Within r2SCAN, Ga₈SnGeO₁₆ (P-1) ((010)-plane biaxial strain: -3%, cell clamped out of plane) is found to have an average nearest-neighbor distance of 1.837 Å, a shortest Sn nearest-neighbour distance of 1.945 Å and a longest center-to-vertex distance in the Sn coordination polyhedron of 2.056 Å. MgCd2S2Se (P3m1) was studied in GW (G0W0 from PBE), where its computed lowest direct bandgap equals 1.930 eV. Within PBEsol, Ta7NbC2N2 (Pm) (-3.6% biaxial strain in the (010) plane, other dimensions held) is found to have a computed electronic band gap of 0.00 eV. Bi2VAsO8 (I-4) was studied in PBEsol, where its heat of formation equals -1.72 eV/atom. ordered Mo₀.₅W₀.₅N (P-6m2) was studied in PET-OMat-S (machine-learned potential), where its atomic volume equals 10.3 Å^3/atom. Within LAK, Fe₃PtCo₂ (P4/mmm) is found to have a density of states within about 0.2 eV of the Fermi energy of 0.461 states/eV per atom, a spin polarization around the Fermi energy of -48.43 % and a max. atomic spin moment ms of 3.264 μ_B. Within r2SCAN+D3(BJ), PbHg₆Te₇ (R3m) is found to have an atomic volume of 36.5 Å^3/atom. NaGeN (P6₃mc) (lattice parameters set to AgGeN values) was studied in PBE, where its average nearest-neighbor distance equals 2.165 Å and its average distance from the Na site to its 13 nearest neighbors equals 2.979 Å. K₄PtNiH₄ (P4/mmm) was studied in PBEsol, where its atomic volume equals 19.4 Å^3/atom. Within HSE06+D3(BJ), SrTaNO₂ (Pmm2) (remark: doubtful: the step to a band edge, which was taken from another method's bands, may not hold here) is found to have a computed electronic band gap of 1.91 eV. When SrTaNO2 (I4/mcm) is measured, the optical gap is 2.1 eV (powder, diffuse reflectance onset). PbSi₇C₈ (R3m) (biaxial ε∥ = -0.5%, (0001) plane) was studied in PET-OMat-S (machine-learned potential), where its atomic volume equals 11.3 Å^3/atom. InScN2 (P-4m2) (+0.5% biaxial strain in the (001) plane) was studied in SevenNet-l3i5+D3(BJ) (machine-learned potential), where its atomic volume equals 14.9 Å^3/atom. Within HSE06, SiGe5N8 (Cc) (-1.6% biaxial strain in the (001) plane) is found to have a computed lowest direct bandgap of 4.636 eV. BiMnO₃ (R3) was studied in PBE (remark: not the ground state), where its ρ_calc equals 8.186 g cm⁻³, its average nearest-neighbor distance equals 2.036 Å, its length of lattice vector a equals 5.615 Å, its lattice constant c equals 13.90 Å and its average distance from the Mn site to its 6 nearest neighbors equals 2.049 Å. When BiMnO3 (perovskite) is measured, the density is 8.43 g/cm³ (from unit-cell volume). SnGeSi₂O₈ (P1) was studied in PET-OMAD-S (machine-learned potential), where its atomic volume equals 15.3 Å^3/atom. Within PBE, Zr3V2HgPb3 (P63/mcm) is found to have a length of lattice vector a of 8.707 Å and a lattice constant c of 5.847 Å.